- magnesium vanadium sulfide MgV2S6 (space group C2/m, no. 12), +3% biaxial (001) strain at constant perpendicular cell length: DFT (PBEsol) softest optical mode frequency at q = 0 (negative if unstable) 66.00 cm-1